When Sc6AsTe3S2 [#12] is calculated with r2SCAN, the average volume per atom is 21.8 Å3/atom.

When K2Po5 [#12] is calculated with r2SCAN+rVV10, the Po–Po nearest-neighbor distance is 3.07 Å and the K–Po nearest-neighbor distance is 3.66 Å.

When TiNbPt14 [P4/mmm] is calculated with r2SCAN, the mean ε2 over 800–2500 nm (interband only, no Drude term) is 65.

When BaPtAl2 [#166] is calculated with r2SCAN, the net μ_spin (SOC) is 0.60 μB per formula unit.